Relaxed structures from a DFT study of the Sb vacancy at the Al core of the 30° Shockley partial in AlSb (F-43m)

They can include metastable forms and reference structures, such as a clean host or a free molecule. Learned potentials proposed many of the starting structures, and made any amorphous part.

The defect in the dipole's cell (Al288Sb287, charge +1), relaxed in r2SCAN:
575
Lattice="23.3494 -21.4254 1.0394 22.1577 21.4254 -0.9375 0 0 17.4789" pbc="T T T"
Sb 13.602 10.269 -0.377
Al 28.829 7.531 -0.257
Al 31.291 11.128 -0.336
Sb 18.724 6.691 -0.202
Sb 26.31 6.659 -0.189
Al 21.255 7.565 -0.174
Sb 21.226 10.239 -0.179
Sb 28.791 10.206 -0.248
Al 16.151 11.126 -0.235
Al 23.753 11.119 -0.182
Sb 16.186 13.807 -0.194
Al 26.275 14.683 -0.176
Al 18.795 4.018 -0.138
Sb 23.755 13.795 -0.136
Al 18.73 14.69 -0.131
Sb 26.304 17.359 -0.089
Al 16.567 0.467 0.048
Sb 18.852 17.365 -0.001
Al 21.377 18.286 -0.009
Sb 14.116 -0.485 0.138
Al 14.137 -3.167 0.3
Sb 31.911 -7.567 0.428
Sb 34.503 -3.973 0.355
Al 11.68 -6.872 0.499
Sb 11.71 -4.241 0.509
Sb 9.132 -7.641 0.642
Al 34.467 -6.655 0.608
Al 6.648 -3.154 0.776
Sb 6.704 -0.46 0.938
Al 37.019 -3.066 0.962
Al 4.258 0.484 1.051
Sb 44.92 -0.459 1.177
Al 42.425 0.457 1.249
Sb 4.614 3.141 1.326
Sb 37.209 -0.406 1.367
Al 7.181 4.01 1.403
Sb 7.237 6.688 1.505
Al 37.582 4.092 1.618
Sb 37.62 6.749 1.652
Al 9.787 7.546 1.716
Sb 12.439 3.08 1.834
Sb 35.079 3.258 1.787
Al 32.587 7.595 1.781
Sb 32.566 10.259 1.82
Al 12.341 11.154 1.803
Al 30.191 3.924 1.919
Sb 30.109 6.617 1.896
Sb 14.903 6.697 1.885
Al 27.529 11.105 1.943
Sb 10.44 -0.671 2
Sb 32.768 -0.479 2.048
Sb 27.666 3.085 2.034
Al 14.964 4.018 1.961
Sb 22.52 6.673 2.017
Al 17.443 7.572 1.974
Al 25.044 7.551 1.996
Sb 17.426 10.249 1.962
Sb 25.009 10.225 1.997
Al 19.962 11.127 2.009
Sb 27.519 13.777 1.99
Al 27.828 0.414 2.127
Sb 20.069 3.121 2.069
Al 22.593 4 2.07
Sb 19.979 13.803 2.058
Al 22.51 14.693 2.064
Al 25.103 18.278 2.132
Sb 25.311 -0.467 2.191
Al 20.23 0.452 2.237
Sb 22.583 17.369 2.17
Sb 17.721 -0.439 2.295
Al 12.822 0.452 2.256
Sb 20.413 -18.29 2.399
Al 22.933 -17.386 2.363
Sb 22.993 -14.712 2.444
Sb 22.931 -4.015 2.365
Al 17.866 -3.114 2.403
Al 25.458 -3.136 2.352
Al 17.973 -13.8 2.506
Al 25.521 -13.824 2.457
Sb 17.971 -11.131 2.533
Sb 25.541 -11.147 2.488
Al 28.073 -10.265 2.538
Al 20.487 -10.245 2.487
Sb 20.457 -7.573 2.469
Sb 28.066 -7.587 2.504
Al 15.412 -6.707 2.55
Al 22.975 -6.688 2.453
Sb 15.369 -4.03 2.5
Sb 30.577 -4.028 2.451
Al 33.103 -3.096 2.451
Al 30.602 -6.703 2.581
Al 10.4 -3.286 2.621
Al 35.059 0.721 2.589
Sb 33.161 -11.183 2.708
Al 12.93 -10.296 2.669
Sb 12.915 -7.633 2.708
Sb 35.722 -7.581 2.82
Al 7.871 -6.763 2.842
Sb 7.887 -4.098 2.91
Al 38.265 -6.709 3.021
Al 8.168 0.456 3.008
Sb 38.34 -4.028 3.104
Al 40.901 -3.137 3.197
Sb 3.095 -0.464 3.246
Al 0.607 0.461 3.31
Sb 41.162 -0.468 3.405
Al 38.666 0.405 3.504
Sb 8.505 3.082 3.571
Sb 38.81 3.105 3.744
Sb 11.073 6.62 3.932
Al 36.364 7.616 3.854
Al 11.079 3.915 3.954
Al 33.871 4.178 3.98
Sb 33.828 6.815 3.981
Sb 13.608 10.252 4.018
Al 31.309 11.126 4.025
Sb 31.432 3.094 4.129
Al 28.84 7.542 4.082
Al 13.606 7.558 4.056
Sb 28.8 10.217 4.107
Al 16.147 11.139 4.138
Al 31.515 0.402 4.244
Sb 16.246 3.134 4.194
Al 18.787 4.009 4.239
Al 26.389 3.988 4.211
Sb 18.717 6.685 4.176
Sb 26.321 6.662 4.169
Al 21.251 7.561 4.2
Sb 21.225 10.237 4.197
Al 23.754 11.12 4.19
Sb 16.17 13.825 4.183
Sb 23.763 13.798 4.238
Al 18.713 14.699 4.246
Al 26.289 14.686 4.196
Sb 23.875 3.107 4.256
Sb 18.777 17.377 4.346
Sb 26.352 17.368 4.285
Sb 21.532 -0.45 4.404
Sb 29.018 -0.467 4.369
Al 24.037 0.437 4.364
Al 21.317 18.283 4.356
Sb 24.175 -18.287 4.542
Al 21.651 -3.121 4.536
Al 16.401 0.466 4.45
Al 19.153 -17.392 4.597
Al 26.71 -17.384 4.559
Sb 26.782 -14.709 4.646
Al 21.733 -13.819 4.636
Sb 24.249 -7.58 4.643
Sb 19.142 -4.013 4.58
Sb 26.726 -4.027 4.567
Al 29.25 -3.125 4.586
Sb 13.876 -0.463 4.567
Sb 19.215 -14.715 4.673
Al 29.32 -13.824 4.718
Sb 21.745 -11.142 4.668
Sb 29.355 -11.142 4.738
Al 16.715 -10.251 4.729
Al 24.269 -10.255 4.667
Sb 16.689 -7.582 4.72
Al 19.198 -6.686 4.654
Al 26.778 -6.7 4.669
Sb 34.493 -3.914 4.734
Al 14.095 -3.135 4.675
Sb 14.209 -11.156 4.824
Sb 31.909 -7.559 4.801
Al 31.895 -10.255 4.865
Al 11.622 -6.699 4.875
Al 34.439 -6.616 4.943
Sb 11.59 -4 4.893
Sb 9.129 -7.629 5.008
Al 6.718 -3.16 5.145
Sb 6.985 -0.476 5.25
Al 35.116 0.726 5.201
Al 37.066 -3.095 5.276
Al 4.459 0.454 5.383
Sb 44.835 -0.461 5.567
Al 42.342 0.457 5.639
Sb 37.425 -0.467 5.706
Sb 4.646 3.127 5.686
Al 7.201 4.005 5.752
Al 37.607 4.091 5.94
Sb 7.249 6.689 5.862
Sb 37.628 6.75 6.016
Sb 35.12 3.236 6.109
Al 9.793 7.555 6.078
Sb 12.4 3.059 6.231
Al 32.58 7.627 6.191
Sb 32.564 10.283 6.208
Al 12.334 11.189 6.173
Al 30.132 4.026 6.275
Sb 14.883 6.7 6.285
Sb 30.084 6.693 6.277
Al 17.431 7.57 6.349
Sb 17.413 10.251 6.337
Al 27.537 11.088 6.313
Sb 32.943 -0.382 6.402
Sb 20.083 3.12 6.434
Sb 27.638 3.11 6.409
Al 14.939 4.008 6.352
Al 22.606 3.997 6.438
Sb 22.531 6.669 6.384
Al 25.055 7.546 6.361
Sb 25.015 10.218 6.365
Al 19.954 11.126 6.381
Sb 19.967 13.805 6.43
Sb 27.52 13.761 6.363
Al 22.502 14.693 6.431
Al 27.749 0.44 6.529
Sb 22.569 17.371 6.517
Al 25.097 18.283 6.481
Sb 25.255 -0.461 6.584
Sb 17.758 -0.446 6.593
Al 20.259 0.451 6.568
Al 22.918 -17.385 6.735
Sb 22.903 -4.018 6.738
Al 25.415 -3.129 6.716
Sb 20.394 -18.291 6.767
Sb 22.988 -14.71 6.815
Al 25.516 -13.814 6.829
Sb 20.459 -7.572 6.842
Al 22.978 -6.69 6.821
Sb 15.377 -4.033 6.84
Sb 30.572 -3.992 6.812
Al 17.876 -3.119 6.756
Al 33.093 -3.023 6.805
Al 12.667 0.436 6.811
Al 17.979 -13.797 6.87
Sb 17.974 -11.128 6.907
Sb 25.542 -11.137 6.856
Al 28.076 -10.254 6.909
Al 20.489 -10.244 6.858
Sb 28.07 -7.573 6.872
Al 15.42 -6.707 6.905
Al 30.602 -6.677 6.949
Al 12.931 -10.289 7.006
Sb 12.92 -7.629 7.005
Sb 33.162 -11.173 7.077
Sb 35.694 -7.537 7.185
Al 7.87 -6.778 7.22
Al 10.377 -3.281 7.197
Sb 7.87 -4.115 7.318
Al 38.245 -6.695 7.402
Sb 38.301 -4.008 7.498
Sb 3.137 -0.456 7.536
Al 40.867 -3.123 7.572
Al 0.642 0.461 7.619
Al 8.01 0.49 7.564
Sb 10.374 -0.662 7.814
Sb 41.074 -0.449 7.819
Al 38.579 0.499 7.925
Sb 8.469 3.121 7.963
Sb 38.795 3.166 8.119
Al 36.362 7.625 8.216
Al 11.059 3.942 8.337
Al 33.871 4.063 8.319
Sb 11.064 6.646 8.307
Sb 33.855 6.731 8.34
Al 13.585 7.62 8.444
Sb 13.566 10.341 8.43
Al 31.295 11.128 8.408
Al 31.538 0.551 8.473
Sb 31.373 3.192 8.475
Sb 18.73 6.691 8.539
Al 28.829 7.538 8.489
Sb 28.793 10.211 8.494
Al 16.133 11.15 8.512
Sb 16.275 3.126 8.554
Sb 23.87 3.105 8.638
Al 18.802 4.018 8.602
Al 26.384 3.993 8.601
Sb 26.311 6.663 8.552
Al 21.262 7.563 8.565
Sb 21.23 10.238 8.561
Al 23.758 11.116 8.556
Sb 16.142 13.835 8.566
Sb 23.758 13.792 8.602
Al 18.698 14.7 8.619
Al 26.279 14.677 8.561
Sb 26.307 17.355 8.648
Sb 29.067 -0.437 8.699
Sb 18.786 17.378 8.698
Al 21.335 18.287 8.719
Sb 21.483 -0.45 8.792
Al 23.994 0.434 8.761
Al 16.572 0.466 8.789
Sb 24.184 -18.288 8.9
Al 26.72 -17.386 8.913
Sb 26.682 -4.022 8.924
Al 21.638 -3.12 8.916
Al 29.184 -3.104 8.908
Sb 14.119 -0.483 8.879
Al 19.157 -17.382 8.97
Sb 19.215 -14.707 9.043
Sb 26.787 -14.709 9.006
Al 21.734 -13.816 9.008
Sb 21.748 -11.141 9.038
Al 24.272 -10.254 9.038
Sb 24.251 -7.579 9.013
Al 19.187 -6.684 9.024
Al 26.778 -6.698 9.037
Sb 19.125 -4.009 8.956
Al 14.142 -3.166 9.041
Al 29.328 -13.831 9.081
Sb 29.354 -11.145 9.106
Al 16.704 -10.249 9.099
Sb 16.674 -7.578 9.092
Sb 34.489 -3.912 9.098
Sb 14.188 -11.133 9.192
Al 31.89 -10.252 9.234
Sb 31.897 -7.553 9.169
Al 11.682 -6.87 9.241
Sb 11.714 -4.239 9.251
Sb 9.136 -7.641 9.383
Al 34.425 -6.618 9.352
Al 6.65 -3.154 9.515
Al 37.028 -3 9.656
Sb 6.705 -0.459 9.676
Al 4.259 0.488 9.789
Sb 44.915 -0.46 9.909
Al 42.422 0.458 9.964
Sb 37.236 -0.367 10.082
Sb 4.618 3.146 10.065
Al 7.185 4.023 10.142
Sb 7.243 6.706 10.245
Al 37.581 4.096 10.332
Sb 37.619 6.752 10.384
Sb 35.076 3.266 10.524
Al 9.793 7.574 10.457
Al 32.589 7.602 10.539
Al 32.667 -2.876 10.637
Sb 12.441 3.083 10.573
Sb 14.906 6.705 10.625
Sb 32.568 10.264 10.569
Al 12.286 11.334 10.598
Sb 10.442 -0.668 10.74
Sb 32.699 -0.289 10.726
Al 14.965 4.022 10.7
Al 30.162 3.979 10.729
Sb 30.098 6.658 10.669
Al 17.446 7.578 10.711
Al 25.049 7.55 10.741
Sb 25.014 10.223 10.737
Sb 17.425 10.257 10.696
Al 19.963 11.13 10.745
Al 27.534 11.102 10.689
Sb 27.523 13.775 10.729
Sb 20.075 3.118 10.809
Sb 27.651 3.103 10.792
Al 22.598 3.998 10.814
Sb 22.527 6.67 10.758
Sb 19.978 13.809 10.789
Al 22.511 14.695 10.797
Sb 25.292 -0.461 10.944
Al 27.797 0.435 10.892
Sb 22.571 17.372 10.89
Al 25.096 18.279 10.86
Sb 17.728 -0.444 11.034
Al 20.235 0.45 10.98
Al 12.823 0.454 10.996
Sb 20.411 -18.29 11.129
Al 22.931 -17.386 11.098
Sb 22.915 -4.015 11.111
Al 17.872 -3.118 11.144
Al 25.434 -3.129 11.113
Sb 22.992 -14.712 11.183
Al 17.973 -13.799 11.241
Al 25.52 -13.824 11.197
Sb 25.538 -11.147 11.227
Al 20.487 -10.246 11.224
Sb 20.459 -7.573 11.205
Sb 28.05 -7.587 11.245
Al 22.977 -6.689 11.188
Sb 15.374 -4.03 11.241
Sb 30.402 -4.05 11.174
Sb 17.971 -11.131 11.271
Al 28.069 -10.265 11.28
Al 15.415 -6.706 11.291
Al 30.59 -6.732 11.337
Al 35.091 0.721 11.296
Al 12.932 -10.293 11.413
Al 10.402 -3.284 11.361
Sb 33.159 -11.145 11.455
Sb 12.917 -7.63 11.451
Al 7.874 -6.763 11.582
Sb 7.89 -4.097 11.648
Sb 35.565 -7.317 11.729
Al 8.169 0.46 11.745
Al 38.197 -6.708 11.791
Sb 38.301 -4.02 11.816
Al 40.908 -3.122 11.934
Sb 3.092 -0.462 11.981
Al 0.603 0.462 12.044
Sb 41.18 -0.458 12.139
Al 38.704 0.455 12.206
Sb 8.505 3.088 12.309
Sb 38.818 3.137 12.468
Al 36.363 7.603 12.595
Al 11.08 3.922 12.691
Al 33.876 4.149 12.738
Sb 11.073 6.63 12.667
Sb 33.831 6.79 12.73
Sb 13.596 10.289 12.734
Al 13.601 7.583 12.78
Al 31.308 11.128 12.772
Sb 16.251 3.124 12.924
Sb 31.442 3.051 12.894
Sb 18.721 6.682 12.908
Sb 26.319 6.664 12.922
Al 28.836 7.548 12.859
Al 21.254 7.56 12.937
Sb 21.23 10.237 12.928
Sb 28.799 10.222 12.863
Al 16.146 11.143 12.871
Al 23.757 11.121 12.927
Sb 16.176 13.83 12.91
Al 26.292 14.69 12.931
Al 31.529 0.338 13.048
Sb 23.873 3.106 13.007
Al 18.789 4.006 12.976
Al 26.386 3.99 12.976
Sb 23.768 13.799 12.969
Al 18.722 14.7 12.979
Sb 26.349 17.371 13.014
Sb 29.012 -0.473 13.118
Al 24.035 0.437 13.126
Sb 18.791 17.38 13.079
Al 21.331 18.287 13.087
Sb 21.531 -0.453 13.153
Al 16.404 0.458 13.186
Sb 24.173 -18.286 13.279
Al 19.167 -17.382 13.329
Al 26.711 -17.381 13.296
Sb 19.142 -4.017 13.326
Sb 26.711 -4.035 13.321
Al 21.651 -3.124 13.29
Sb 13.877 -0.466 13.305
Sb 19.215 -14.709 13.41
Sb 26.784 -14.705 13.386
Al 21.734 -13.818 13.375
Sb 21.741 -11.142 13.408
Al 24.265 -10.259 13.408
Sb 24.238 -7.584 13.383
Al 19.199 -6.69 13.394
Al 26.765 -6.709 13.418
Al 14.096 -3.137 13.415
Al 29.227 -3.125 13.396
Al 29.323 -13.814 13.458
Sb 29.357 -11.129 13.481
Al 16.713 -10.257 13.469
Sb 16.689 -7.587 13.46
Sb 14.209 -11.167 13.565
Al 31.898 -10.226 13.613
Sb 31.902 -7.525 13.57
Al 11.622 -6.699 13.617
Sb 11.59 -4.001 13.634
Sb 9.129 -7.627 13.751
Al 34.251 -6.15 13.949
Al 6.715 -3.158 13.879
Al 35.062 0.626 13.908
Sb 6.983 -0.474 13.985
Al 37.733 -2.922 14.144
Al 4.456 0.455 14.119
Sb 44.838 -0.457 14.307
Al 42.347 0.464 14.386
Sb 4.645 3.128 14.423
Sb 37.488 -0.356 14.457
Al 7.2 4.007 14.49
Sb 7.25 6.69 14.6
Al 37.597 4.055 14.686
Sb 35.119 3.144 14.85
Sb 37.619 6.72 14.757
Al 9.795 7.558 14.816
Al 32.579 7.613 14.936
Sb 32.563 10.272 14.949
Al 12.33 11.206 14.891
Sb 33.038 -0.79 15.02
Sb 12.398 3.055 14.964
Sb 30.095 6.648 15.032
Sb 14.891 6.683 14.992
Al 14.941 3.995 15.076
Al 30.164 3.966 15.056
Sb 22.526 6.671 15.125
Al 25.048 7.549 15.106
Al 17.434 7.564 15.078
Sb 17.422 10.245 15.061
Sb 25.011 10.222 15.106
Al 19.96 11.123 15.111
Al 27.531 11.098 15.059
Sb 27.516 13.77 15.105
Sb 20.078 3.119 15.175
Sb 27.65 3.093 15.16
Al 22.6 3.999 15.183
Sb 19.984 13.802 15.155
Al 22.515 14.695 15.164
Al 25.104 18.285 15.215
Al 33.353 -3.661 15.262
Sb 17.755 -0.45 15.334
Sb 25.27 -0.47 15.336
Al 20.255 0.449 15.312
Al 27.772 0.421 15.299
Sb 22.58 17.373 15.25
Sb 20.391 -18.286 15.508
Al 22.917 -17.388 15.474
Sb 30.638 -4.056 15.536
Sb 22.914 -4.02 15.489
Al 17.872 -3.123 15.499
Al 25.434 -3.139 15.489
Al 12.664 0.434 15.547
Sb 22.983 -14.714 15.554
Al 17.969 -13.812 15.612
Al 25.51 -13.824 15.568
Sb 25.529 -11.151 15.597
Sb 17.967 -11.14 15.647
Al 20.483 -10.251 15.599
Sb 20.454 -7.577 15.584
Sb 28.024 -7.606 15.625
Al 15.419 -6.712 15.645
Al 22.973 -6.693 15.566
Sb 15.374 -4.038 15.581
Al 12.93 -10.298 15.747
Al 28.06 -10.277 15.654
Sb 12.919 -7.637 15.745
Al 30.541 -6.722 15.704
Sb 33.163 -11.168 15.815
Sb 35.683 -7.513 15.89
Al 10.373 -3.281 15.936
Al 7.867 -6.774 15.96
Al 38.251 -6.739 16.137
Sb 7.865 -4.112 16.055
Sb 3.137 -0.455 16.274
Al 8.006 0.487 16.302
Sb 38.443 -4.063 16.369
Al 40.982 -3.121 16.358
Al 0.642 0.462 16.364
Sb 10.372 -0.663 16.552
Sb 41.089 -0.444 16.573
Al 38.598 0.515 16.748
Sb 8.465 3.116 16.7
Sb 38.801 3.178 16.879
Sb 11.063 6.633 17.04
Al 36.357 7.603 16.958
Al 11.056 3.933 17.073
Al 33.871 4.015 17.052
Sb 33.853 6.692 17.072
Al 31.692 0.273 17.192
Sb 31.437 2.983 17.188
Al 13.599 7.571 17.152
Sb 16.27 3.125 17.29
Al 26.385 3.986 17.339
Sb 29.13 -0.492 17.433
Sb 23.868 3.103 17.377
Sb 21.483 -0.451 17.532
Al 23.996 0.431 17.502
Sb 24.182 -18.288 17.64
Al 19.164 -17.38 17.718
Al 26.719 -17.389 17.653
Sb 26.785 -14.714 17.746
Al 21.733 -13.817 17.749
Sb 19.123 -4.011 17.698
Sb 26.762 -4.029 17.67
Al 29.309 -3.151 17.685
Al 21.637 -3.123 17.659
Sb 19.214 -14.707 17.786
Al 29.327 -13.839 17.822
Sb 29.355 -11.155 17.846
Sb 21.746 -11.142 17.779
Al 16.699 -10.258 17.839
Al 24.269 -10.256 17.781
Sb 16.671 -7.585 17.833
Sb 24.243 -7.582 17.759
Al 19.183 -6.687 17.766
Al 26.767 -6.701 17.791
Sb 14.184 -11.151 17.932
Al 31.891 -10.257 17.977
